Simulation summary

Pb2ZrHfO6 (P4/mmm, tetragonal) was studied in DFT (PBE) (remark: doubtful: it includes the strain energy of another functional's geometry), where its enthalpy of formation equals -2.50 eV per atom.
Within PBEsol+D3, MgB2I8 (P-3m1, trigonal) is found to have an enthalpy of formation of -0.55 eV per atom.
Within MACE-MPA-0 (machine-learned potential), Hf3ZrO8 (I-42m, tetragonal) is found to have an enthalpy of formation of -3.64 eV per atom.
Ni2Cu3Al2 (R3m, rhombohedral) was studied in DFT (PBE) (remark: doubtful: it includes the strain energy of another functional's geometry), where its enthalpy of formation equals -0.12 eV per atom.
TiPdNi2Si4 (Pm, monoclinic) was studied in revPBE, where its enthalpy of formation equals -0.37 eV per atom.
Cd5HgS2Se4 (P3m1) was studied in PET-OMat-S (machine-learned potential), where its enthalpy of formation equals -0.55 eV per atom.
Within rev-vdW-DF2, ZnSnSeTe (P-6m2, hexagonal) is found to have an enthalpy of formation of -0.19 eV per atom.
Cd2Zn2SeTe3 (R3m, rhombohedral) was studied in DFT (PBE), where its enthalpy of formation equals -0.49 eV per atom.
Pt3PdGeSi3 (Pm, monoclinic) was studied in WC (remark: doubtful: it includes the strain energy of another functional's geometry), where its enthalpy of formation equals -0.63 eV per atom.
Ta2N (I41/amd) was studied in DFT-LDA, where its enthalpy of formation equals -1.11 eV per atom. When Ta2N (phase not stated) is measured, the formation enthalpy is -270.9 kJ/mol (298 K).
Within DFT (PBE), strontium gallate (SrGa2O4) (Cc, monoclinic) (remark: doubtful: it includes the strain energy of another functional's geometry) is found to have an enthalpy of formation of -2.17 eV per atom.
defect stannite zinc thiogallate was studied in PBE+D3(BJ), where its enthalpy of formation equals -0.82 eV per atom.